Calculated properties

With MACE-MPA-0 (machine-learned potential), we obtain for MoTi (Cmmm) (+1% uniaxial strain parallel to [001]) (remark: without LO-TO splitting) a top zone-centre optical mode of 226 cm^-1.